amorphous Fe56Ga19B16Mo9
functional: r²SCAN
remark: a learned potential made the glass
density: 7.718 g/cm³
mean coordination: 12.0
mean bond length: 2.545 Å
formation energy: 0.0248 eV/atom

amorphous Al40.5Y26Si18.5Sc15 oxide
functional: HSE06
remark: a learned potential made the glass
computed gap with tail states: 5.45 eV

a-Sn0.62In0.38O1.81
functional: r2SCAN with HSE06's shift
remark: a learned potential made the glass
computed Tauc gap: 2.10 eV
refractive index at 633 nm: 2.112

Fe0.75P0.25 metallic glass
functional: r²SCAN
remark: a learned potential made the glass
density: 7.026 g/cm³
mean coordination: 12.1
mean bond length: 2.553 Å
formation energy: -0.150 eV/atom

amorphous Si74B15La11 oxynitride with 8% N
functional: r2SCAN with HSE06's shift
remark: a learned potential made the glass
refractive index at 633 nm: 1.589

amorphous Si41Ca25B19Al15 oxide
functional: r²SCAN
remark: a learned potential made the glass
static dielectric constant: 6.79

a-B20C63N17 (ρ = 2.877 g/cm³)
functional: r2SCAN+rVV10
remark: a learned potential made the glass
mean coordination: 3.44
mean bond length: 1.510 Å
formation energy: 0.231 eV/atom
pressure: 9.2 GPa

a-Ge20Sb42Se30Sn8
functional: r2SCAN with HSE06's shift
remark: a learned potential made the glass
refractive index at 1550 nm: 5.170

amorphous As20Ge14Se66
functional: r2SCAN with HSE06's shift
remark: a learned potential made the glass
refractive index at 1550 nm: 2.613

a-SiBOxNy (Si:B = 76:24, O:N = 24:76)
functional: r²SCAN
remark: a learned potential made the glass
static dielectric constant: 7.44

a-SiBOxNy (Si:B = 72:28, O:N = 49:51)
functional: r²SCAN
remark: a learned potential made the glass
static dielectric constant: 5.98

a-As0.25Sb0.25Se0.25Te0.25
functional: r2SCAN with HSE06's shift
remark: a learned potential made the glass; this method failed a lab check: Tauc gap, between like materials
computed Tauc gap: 0.879 eV

a-As6Ge36S9Se49
functional: r²SCAN
remark: a learned potential made the glass
static dielectric constant: 11.0

amorphous Si69Al31 oxynitride with 48% N
functional: r2SCAN+rVV10
remark: a learned potential made the glass
density: 2.862 g/cm³
Young's modulus: 169 GPa
mean coordination of the cations: 4.08
mean bond length: 1.739 Å
formation energy: -2.04 eV/atom

amorphous C46Si46H8 at 2.660 g/cm³
functional: r2SCAN+rVV10
remark: a learned potential made the glass
pressure: -7.9 GPa

a-As50Sn13Te37
functional: r2SCAN with HSE06's shift
remark: a learned potential made the glass
refractive index at 1550 nm: 4.673

a-Ge17S20Se40Te23
functional: r2SCAN with HSE06's shift
remark: a learned potential made the glass
refractive index at 1550 nm: 2.767

a-Si0.56B0.27K0.17O1.61
functional: r2SCAN with HSE06's shift
remark: a learned potential made the glass
computed Tauc gap: 7.05 eV
refractive index at 633 nm: 1.469

a-Hf0.95Al0.05O1.975
functional: r²SCAN
remark: a learned potential made the glass
static dielectric constant: 17.6

amorphous Ge20Sb12Se50Te18
functional: r2SCAN+rVV10
remark: a learned potential made the glass
density: 4.801 g/cm³
Young's modulus: 17.0 GPa
mean coordination: 2.57
mean bond length: 2.525 Å
formation energy: -0.137 eV/atom

a-SiLaOxNy (Si:La = 63:37, O:N = 40:60)
functional: r2SCAN+rVV10
remark: a learned potential made the glass
density: 4.546 g/cm³
Young's modulus: 123 GPa
mean coordination of the cations: 5.09
mean bond length: 2.152 Å
formation energy: -2.15 eV/atom

a-Ge8S36Si14Te42
functional: r²SCAN
remark: a learned potential made the glass
static dielectric constant: 13.4

amorphous Nb40Hf30La20Ti10 oxide
functional: r2SCAN+rVV10
remark: a learned potential made the glass
density: 6.217 g/cm³
Young's modulus: 96.2 GPa
mean coordination of the cations: 6.28
mean bond length: 2.141 Å
formation energy: -3.35 eV/atom

a-Ta0.5Nb0.25Ti0.25O2.375
functional: r2SCAN+rVV10
remark: a learned potential made the glass
density: 5.849 g/cm³
Young's modulus: 82.4 GPa
mean coordination of the cations: 5.59
mean bond length: 1.945 Å
formation energy: -3.03 eV/atom

a-Zn0.64In0.36O1.18
functional: r2SCAN with HSE06's shift
remark: a learned potential made the glass
refractive index at 633 nm: 2.173

amorphous As46Ge24Se30
functional: r2SCAN+rVV10
remark: a learned potential made the glass
density: 4.623 g/cm³
Young's modulus: 27.0 GPa
mean coordination: 2.94
mean bond length: 2.453 Å
formation energy: -0.0131 eV/atom

a-Ta0.86Ba0.14O2.29
functional: r2SCAN with HSE06's shift
remark: a learned potential made the glass
computed Tauc gap: 4.64 eV
refractive index at 633 nm: 2.084

a-Si0.58Al0.3Zr0.12O1.85
functional: r2SCAN with HSE06's shift
remark: a learned potential made the glass
computed Tauc gap: 5.70 eV
refractive index at 633 nm: 1.569

a-Ge28Se72
functional: r2SCAN+rVV10
remark: a learned potential made the glass
density: 4.188 g/cm³
Young's modulus: 14.6 GPa
mean coordination: 2.56
mean bond length: 2.378 Å
formation energy: -0.169 eV/atom

a-Ge23S30Te47
functional: r2SCAN+rVV10
remark: a learned potential made the glass
density: 4.474 g/cm³
Young's modulus: 19.5 GPa
mean coordination: 2.50
mean bond length: 2.484 Å
formation energy: -0.0852 eV/atom

amorphous Sb22Ge15S63
functional: a learned potential
density: 3.332 g/cm³
number density: 34.67 atoms/nm³
mean coordination: 2.546

a-Si–C–N–H (17 at.% Si, 15 at.% C, 18 at.% N and 50 at.% H, ρ = 1.943 g/cm³)
functional: r2SCAN with HSE06's shift
remark: a learned potential made the glass; this method failed a lab check: refractive index
refractive index at 633 nm: 1.863